Computed values

Q: What does optB88-vdW give for a neutral La self-interstitial in monoclinic Sn7Ru2La3 (P2/m, No. 10) (supercell size: 24 atoms)?
A: The density of states N(E) averaged over approximately EF ± 0.4 eV is 0.539 states/eV per atom.

Q: What does N12 give for a substitutional Au impurity at the Ta site (site 1 of 2) in 4Hb-TaS2 (P63/mmc, No. 194) (1/12 substitution)?
A: The density of states N(E) averaged over approximately EF ± 0.4 eV is 0.523 states/eV per atom.

Q: What does HSE06+D3(BJ) give for rhombohedral Sb2Se2Te (R-3m, No. 166)?
A: The calculated width of the largest electronic gap close to EF is 0.720 eV and the calculated E_gap (HOMO-LUMO) is 0.720 eV.

Task: estimate the GGA-PBEsol result for orthorhombic VTi3C3(001) (Cmcm, No. 63) (t_film = 6.5 Å).
Answer: γ_surf 1.9 J/m^2

Task: estimate the GGA-PBEsol result for RhAg2Zn5 (I4/mmm) (remark: without LO-TO splitting).
Answer: ω_max(Γ) 206 1/cm

Task: estimate the GW (G0W0 from r2SCAN) result for a 2D sheet of trigonal Ag2TeI6 (P-31m, No. 162) (number of layers: 1).
Answer: calculated bandgap energy 3.4 eV

Task: estimate the HSE12 result for monoclinic Fe10Si(100) (C2/m, No. 12) (t_film = 14.9 Å).
Answer: net magnetization 2.6 μB per atom

Q: What does HSE06 give for monoclinic HfY2MgO6(010) (P21/c, No. 14) (t_film = 11.3 Å)?
A: The ⟨dNN⟩ is 2.070 Å, the slab thickness d between the centres of the outermost atoms is 10.16 Å and the minimum atomic pair distance r_min is 1.934 Å.

Task: estimate the GGA-PBEsol result for triclinic SrAs2SeS3 (P1, No. 1).
Answer: atomic volume 26 Å³ per atom

Task: estimate the LDA result for monoclinic Zn3CdS3Se(010) (Cm, No. 8) (t_film = 5.9 Å).
Answer: IP 6.3 eV

Q: What does PET-OMAD-S (machine-learned potential) give for monoclinic Bi4In2Ba3(010) (C2/m, No. 12) (t_film = 7.4 Å)?
A: The γ_surf is 0.5 J/m^2.

Q: What does HSE06 give for a substitutional Sr impurity at the Cs site in tetragonal HfCs2BrI5 (I4mm, No. 107) (1/8 substitution) (remark: doubtful: the k-mesh, or the interpolation on it, may be too coarse)?
A: The calculated width of the largest electronic gap close to EF is 3.077 eV.

Q: What does HSE06 give for a substitutional Zn impurity at the Pt site (site 1 of 4) in monoclinic Ni3Pt4CoSi8 (Pm, No. 6) (1/8 substitution) (remark: doubtful: it includes the strain energy of another functional's geometry)?
A: The substitutional energy is 2.7 eV.

Q: What does HSE12s give for a film with its surfaces parallel to the (100) planes of TiSc4As5 (≈8-Å-thick layer, film plane {310} in the underlying cubic frame)?
A: The calculated bandgap energy is 0.0 eV.

Q: What does GGA-PBEsol give for a substitutional Cu impurity at the Fe site in tetragonal NiFeMn2 (P4/mmm, No. 123) (1/8 substitution)?
A: The substitutional energy is 0.7 eV.

Q: What does rVV10 give for a neutral missing Te atom (site 3 of 4) in trigonal ZrHf4Se6Te4 (P3m1, No. 156) (relative to the pure elements, supercell of 45 atoms)?
A: The ΔEf is 2.3 eV.